First-principles data

formula & system & theory & remark & quadrupole coupling constant CQ(²⁷Al) [MHz] & asymmetry parameter η & site spin magnetisation (Voronoi-cell integration) [electrons] & spin-up minus spin-down s occupation in the atom's PAW sphere [electrons] & p-orbital spin population in the atom's PAW sphere [electrons] & d contribution to the site's PAW-sphere spin magnetisation [electrons] \\
\hline
AlN & S(N)–V(Al) complex, charge +1, spin 3/2, about Cs symmetry, nucleus: Al with 4 N at 1.88 to 1.89 Å, 1.88 Å from the atom with the most spin, mean of 2 alike, the lower in isotropic coupling's size of 2 such & HSE06 hybrid DFT & the ground state is unsure & 3.96 & 0.04 & 0.001 & -0.003 & -0.005 & 0.004 \\